DFT results

When SiHCl3 adsorbed on Cl-terminated Si₀.₅Ge₀.₅(100)-(2×1) (one Cl per dimer atom) (A = 1.22 nm² per cell) is calculated with r2SCAN+rVV10 (remark: one random arrangement of the alloy), the shortest distance from the molecule's Si to the surface's Cl is 3.69 Å.